c-boron nitride, interstitial hydrogen, neutral, 1 unpaired electron by PBEsol (remark: from a small supercell, whose images affect the defect strongly) -> on-site force constant of H (softest direction) 3.0 eV/Å², on-site force constant of H (intermediate direction) 3.0 eV/Å², on-site force constant of H (stiffest direction) 29.6 eV/Å²